Calculated properties

1. (0001) intermetallic Ni₂In₂Bi surface in P3̄m1: PET-MAD, on a structure that it relaxed and DFT didn't adsorption energy of H by a learned potential, which relaxed the structure 0.09 eV, adsorption energy of CO by a learned potential, which relaxed the structure -0.64 eV, adsorption energy of H less that of CO by a learned potential, which relaxed the structure 0.73 eV
2. (011) orthorhombic NiGe surface in Pnma: learned potential, on a structure that it relaxed and DFT didn't adsorption energy of H by a learned potential, which relaxed the structure -0.22 eV, adsorption energy of CO by a learned potential, which relaxed the structure -0.78 eV, adsorption energy of H less that of CO by a learned potential, which relaxed the structure 0.56 eV
3. (001) As1 Hf1 Si1 surface in P4/nmm: learned potential, on a structure that it relaxed and DFT didn't adsorption energy of H by a learned potential, which relaxed the structure -0.32 eV, adsorption energy of OH by a learned potential, which relaxed the structure 0.21 eV, adsorption energy of H less that of OH by a learned potential, which relaxed the structure -0.53 eV
4. (112̄1) intermetallic MgPtIn surface in P6̄2m: learned potential, on a structure that it relaxed and DFT didn't adsorption energy of H by a learned potential, which relaxed the structure -0.16 eV, adsorption energy of CH3 by a learned potential, which relaxed the structure 0.79 eV, adsorption energy of H less that of CH3 by a learned potential, which relaxed the structure -0.94 eV
5. titanium nickel phosphide (TiNi₂P₂) in P3̄m1, (0001) facet: learned potential, on a structure that it relaxed and DFT didn't adsorption energy of H by a learned potential, which relaxed the structure -0.06 eV, adsorption energy of OH by a learned potential, which relaxed the structure 0.32 eV, adsorption energy of H less that of OH by a learned potential, which relaxed the structure -0.37 eV
6. dysprosium copper arsenide (DyCuAs₂) in P4/nmm, (102) facet: learned potential, on a structure that it relaxed and DFT didn't adsorption energy of H by a learned potential, which relaxed the structure -0.30 eV, adsorption energy of CH3 by a learned potential, which relaxed the structure 0.28 eV, adsorption energy of H less that of CH3 by a learned potential, which relaxed the structure -0.58 eV
7. ruthenium rhodium phosphide (Ru₂RhP₂) in P3̄m1, (0001) facet: PET-MAD, on a structure that it relaxed and DFT didn't adsorption energy of H by a learned potential, which relaxed the structure -0.04 eV, adsorption energy of S by a learned potential, which relaxed the structure -0.97 eV, adsorption energy of H less that of S by a learned potential, which relaxed the structure 0.93 eV
8. (101̄0) intermetallic Mg₂In surface in P6̄2m: learned potential, on a structure that it relaxed and DFT didn't adsorption energy of H by a learned potential, which relaxed the structure -0.25 eV, adsorption energy of CH3 by a learned potential, which relaxed the structure 0.61 eV, adsorption energy of H less that of CH3 by a learned potential, which relaxed the structure -0.87 eV
9. (112̄0) intermetallic Co₂NiGa₃ surface in P3̄m1: learned potential, on a structure that it relaxed and DFT didn't adsorption energy of H by a learned potential, which relaxed the structure -0.29 eV, adsorption energy of CH3 by a learned potential, which relaxed the structure 0.90 eV, adsorption energy of H less that of CH3 by a learned potential, which relaxed the structure -1.19 eV
10. (210) Heusler Co₂FeSi surface: learned potential, on a structure that it relaxed and DFT didn't adsorption energy of H by a learned potential, which relaxed the structure -0.82 eV, adsorption energy of N by a learned potential, which relaxed the structure -0.71 eV, adsorption energy of H less that of N by a learned potential, which relaxed the structure -0.10 eV
11. (110) intermetallic NdCu₃Al₂ surface in Cmmm: learned potential, on a structure that it relaxed and DFT didn't adsorption energy of H by a learned potential, which relaxed the structure -0.67 eV, adsorption energy of CH3 by a learned potential, which relaxed the structure 0.13 eV, adsorption energy of H less that of CH3 by a learned potential, which relaxed the structure -0.81 eV
12. yttrium platinum boride (YPt₃B) in P4mm, (001) facet: PET-MAD, on a structure that it relaxed and DFT didn't adsorption energy of H by a learned potential, which relaxed the structure -0.36 eV, adsorption energy of CH3 by a learned potential, which relaxed the structure 0.31 eV, adsorption energy of H less that of CH3 by a learned potential, which relaxed the structure -0.67 eV
13. titanium phosphide (TiP₂) in I4/mcm, (110) facet: learned potential, on a structure that it relaxed and DFT didn't adsorption energy of H by a learned potential, which relaxed the structure -0.07 eV, adsorption energy of OH by a learned potential, which relaxed the structure -0.65 eV, adsorption energy of H less that of OH by a learned potential, which relaxed the structure 0.58 eV
14. NdRh2Sb2 in P4/nmm, (001) surface: learned potential, on a structure that it relaxed and DFT didn't adsorption energy of H by a learned potential, which relaxed the structure -0.01 eV, adsorption energy of CH3 by a learned potential, which relaxed the structure 0.69 eV, adsorption energy of H less that of CH3 by a learned potential, which relaxed the structure -0.69 eV
15. erbium nickel silicide (ErNiSi₃) in Cmmm, (131) facet: learned potential, on a structure that it relaxed and DFT didn't adsorption energy of H by a learned potential, which relaxed the structure -0.30 eV, adsorption energy of CH3 by a learned potential, which relaxed the structure 0.22 eV, adsorption energy of H less that of CH3 by a learned potential, which relaxed the structure -0.52 eV
16. (111) intermetallic IrGa₃ surface in Cmcm: learned potential, on a structure that it relaxed and DFT didn't adsorption energy of H by a learned potential, which relaxed the structure -0.34 eV, adsorption energy of O by a learned potential, which relaxed the structure -0.07 eV, adsorption energy of H less that of O by a learned potential, which relaxed the structure -0.26 eV
17. LaPtIn in P-62m, (11-21) surface: learned potential, on a structure that it relaxed and DFT didn't adsorption energy of H by a learned potential, which relaxed the structure -0.48 eV, adsorption energy of CH3 by a learned potential, which relaxed the structure 0.33 eV, adsorption energy of H less that of CH3 by a learned potential, which relaxed the structure -0.81 eV
18. erbium nickel antimonide (ErNiSb₂) in P4/nmm, (001) facet: learned potential, on a structure that it relaxed and DFT didn't adsorption energy of H by a learned potential, which relaxed the structure 0.26 eV, adsorption energy of CH3 by a learned potential, which relaxed the structure 0.61 eV, adsorption energy of H less that of CH3 by a learned potential, which relaxed the structure -0.35 eV
19. (210) Heusler Co₂FeGe surface in Fm3̄m: learned potential, on a structure that it relaxed and DFT didn't adsorption energy of H by a learned potential, which relaxed the structure -0.80 eV, adsorption energy of N by a learned potential, which relaxed the structure -0.80 eV, adsorption energy of H less that of N by a learned potential, which relaxed the structure 0.00 eV
20. scandium platinum boride (ScPt₃B) in P4mm, (001) facet: PET-MAD, on a structure that it relaxed and DFT didn't adsorption energy of H by a learned potential, which relaxed the structure -0.37 eV, adsorption energy of CH3 by a learned potential, which relaxed the structure 0.42 eV, adsorption energy of H less that of CH3 by a learned potential, which relaxed the structure -0.80 eV
21. (101̄0) NiAs-type RhTe surface: PET-MAD, on a structure that it relaxed and DFT didn't adsorption energy of H by a learned potential, which relaxed the structure -0.32 eV, adsorption energy of CO by a learned potential, which relaxed the structure -1.52 eV, adsorption energy of H less that of CO by a learned potential, which relaxed the structure 1.20 eV
22. (110) B2 CoGa surface in Pm3̄m: learned potential, on a structure that it relaxed and DFT didn't adsorption energy of H by a learned potential, which relaxed the structure -0.40 eV, adsorption energy of CH3 by a learned potential, which relaxed the structure 0.75 eV, adsorption energy of H less that of CH3 by a learned potential, which relaxed the structure -1.15 eV
23. (010) Ge1 Ni1 Te1 surface in Pca2₁: learned potential, on a structure that it relaxed and DFT didn't adsorption energy of H by a learned potential, which relaxed the structure 0.27 eV, adsorption energy of CO by a learned potential, which relaxed the structure -0.37 eV, adsorption energy of H less that of CO by a learned potential, which relaxed the structure 0.64 eV
24. PrPtP in P-6m2, (10-11) surface: learned potential, on a structure that it relaxed and DFT didn't adsorption energy of H by a learned potential, which relaxed the structure -0.73 eV, adsorption energy of CH3 by a learned potential, which relaxed the structure 0.13 eV, adsorption energy of H less that of CH3 by a learned potential, which relaxed the structure -0.85 eV
25. Pd5CdSe in P4/mmm, (001) surface: learned potential, on a structure that it relaxed and DFT didn't adsorption energy of H by a learned potential, which relaxed the structure -0.85 eV
26. (010) intermetallic PtPb₃ surface in Cmcm: PET-MAD, on a structure that it relaxed and DFT didn't adsorption energy of H by a learned potential, which relaxed the structure 0.23 eV
27. lanthanum iridium silicide (LaIrSi₂) in Cmcm, (001) facet: learned potential, on a structure that it relaxed and DFT didn't adsorption energy of H by a learned potential, which relaxed the structure -0.59 eV, adsorption energy of CH3 by a learned potential, which relaxed the structure 0.08 eV, adsorption energy of H less that of CH3 by a learned potential, which relaxed the structure -0.67 eV
28. magnesium copper arsenide (Mg₃Cu₅As₄) in P4mm, (001) facet: learned potential, on a structure that it relaxed and DFT didn't adsorption energy of H by a learned potential, which relaxed the structure 0.52 eV, adsorption energy of CH3 by a learned potential, which relaxed the structure 1.28 eV, adsorption energy of H less that of CH3 by a learned potential, which relaxed the structure -0.77 eV
29. samarium platinum silicide (SmPtSi₃) in I4mm, (100) facet: learned potential, on a structure that it relaxed and DFT didn't adsorption energy of H by a learned potential, which relaxed the structure -0.16 eV, adsorption energy of CH3 by a learned potential, which relaxed the structure 0.30 eV, adsorption energy of H less that of CH3 by a learned potential, which relaxed the structure -0.46 eV
30. (100) CsCl-type GdCu surface: PET-MAD, on a structure that it relaxed and DFT didn't adsorption energy of H by a learned potential, which relaxed the structure -0.78 eV, adsorption energy of N by a learned potential, which relaxed the structure -1.71 eV, adsorption energy of H less that of N by a learned potential, which relaxed the structure 0.93 eV
31. breithauptite (NiSb), (101̄0) facet: PET-MAD, on a structure that it relaxed and DFT didn't adsorption energy of H by a learned potential, which relaxed the structure -0.35 eV, adsorption energy of CH3 by a learned potential, which relaxed the structure 0.50 eV, adsorption energy of H less that of CH3 by a learned potential, which relaxed the structure -0.85 eV
32. zirconium iron germanide (ZrFe₂Ge₂) in I4/mmm, (001) facet: learned potential, on a structure that it relaxed and DFT didn't adsorption energy of H by a learned potential, which relaxed the structure -0.36 eV, adsorption energy of N by a learned potential, which relaxed the structure -0.44 eV, adsorption energy of H less that of N by a learned potential, which relaxed the structure 0.08 eV